Calculated properties

1. Nb2ZrBa3O9 in P-3m1: r²SCAN (remark: without LO-TO splitting) highest-frequency Γ mode without LO–TO splitting 699 1/cm
2. Nb2Co2GaSb in I-42d, holes: r2SCAN + spin-orbit coupling (remark: The undoped crystal's own electrons and holes change the coefficient by 10 μV/K or more up to 10¹⁹ per cm³ at 900 K, and the second set's often at heavier doping and lower temperature too. Those values hang on the gap, and on giving electrons and holes the same relaxation time. HSE06 gives these bands a gap of 1.22 eV) Seebeck coefficient at 900 K and a carrier concentration of 1e+18 cm⁻³ 292 μV K⁻¹, Seebeck coefficient at 900 K and a carrier concentration of 1e+19 cm⁻³ 570 μV K⁻¹, Seebeck coefficient at 900 K and a carrier concentration of 1e+20 cm⁻³ 390 μV K⁻¹, Seebeck coefficient at 900 K and a carrier concentration of 1e+21 cm⁻³ 218 μV K⁻¹
3. CaAl2As2O7 in R32, holes: r2SCAN + spin-orbit coupling (remark: The holes are so heavy that they may hop rather than move in bands, which the calculation assumes) Seebeck coefficient at 600 K and a carrier concentration of 1e+18 cm⁻³ 868 μV K⁻¹, Seebeck coefficient at 600 K and a carrier concentration of 1e+19 cm⁻³ 670 μV K⁻¹, Seebeck coefficient at 600 K and a carrier concentration of 1e+20 cm⁻³ 471 μV K⁻¹, Seebeck coefficient at 600 K and a carrier concentration of 1e+21 cm⁻³ 272 μV K⁻¹
4. Co21W2B6 in Fm-3m: r²SCAN (remark: without LO-TO splitting) highest-frequency Γ mode without LO–TO splitting 593 1/cm
5. Sc2Ba2O5 in Ima2, at 300 K: r²SCAN lattice contribution to the thermal conductivity along a within one grain of size 100 nm 1.8 W/mK, intragranular κ_lat along the b axis (grain size 100 nm) 2.1 W/mK, lattice contribution to the thermal conductivity along c within one grain of size 100 nm 2.5 W/mK
6. AuO in C2/c, at 300 K: r²SCAN lattice heat conductivity 16 W/mK, lattice thermal conductivity κl in the absence of isotopic disorder 16 W/mK, lattice thermal conductivity including grain-boundary scattering (100 nm grains) 9.9 W/mK, lattice thermal diffusivity (D_lat) 7.5 mm²/s, heat capacity at constant volume (Cv) 2.07 MJ/(m³ K), heat-capacity-weighted anharmonic linewidth (% of frequency) 0.77
7. Cd3HgSe4 in P-43m, free holes: HSE06 + spin-orbit coupling maximum S²σ/τ at 300 K 6.2 ×10¹⁰ W/(m K² s), maximum S²σ/τ at 600 K 23 ×10¹⁰ W/(m K² s), maximum S²σ/τ at 900 K 50 ×10¹⁰ W/(m K² s)
8. SnIn2MgO6 in R3, at 300 K: r²SCAN κL along a 11 W/mK, lattice thermal conductivity along [010] 11 W/mK, κL along c 11 W/mK
9. OsCa2O6 in P4_2/mnm: r²SCAN average on-site force constant of Ca 132 N/m, average on-site force constant of Os 848 N/m, average on-site force constant of O 224 N/m
10. FeSiP3O11 in R-3c, at 300 K: r2SCAN+U upper cut-off frequency enclosing 50% of the integrated spectral thermal conductivity κ(ω) 63 1/cm, upper cut-off frequency enclosing 90% of the integrated spectral thermal conductivity κ(ω) 187 1/cm
11. Nb2Co2AlSb in I-42d, at 300 K: r²SCAN lattice contribution to the thermal conductivity along a within one grain of size 100 nm 9.9 W/mK, intragranular κ_lat along the b axis (grain size 100 nm) 9.9 W/mK, lattice contribution to the thermal conductivity along c within one grain of size 100 nm 8.4 W/mK
12. Mg4GeSi in R-3m: r²SCAN rms atomic displacement of magnesium per Cartesian direction at 298 K 0.098 Å, rms atomic displacement of germanium per Cartesian direction at 298 K 0.082 Å, rms atomic displacement of silicon per Cartesian direction at 298 K 0.083 Å